Calculations on GeMnSb2Se4Te (Cm, #8) with PBEsol yield a maximum site-projected spin moment of 4.203 Bohr magnetons.
Calculations on WTaS4 (P-6m2) with rev-vdW-DF2 yield a DOS within ~0.2 eV of EF of 0.393 states/eV per atom.
Calculations on B4NbW (P-6m2, #187) with PBE yield an a-axis lattice constant of 3.036 Å, a length of lattice vector c of 14.34 Å, a mass density of 9.287 g/cc and a mean nearest-neighbour distance of 1.950 Å.
Calculations on NbO4V (Cmmm, #65) (ε_biax = +1% in the (001) plane) with PBEsol yield a cell volume per atom of 10.9 Å^3/atom.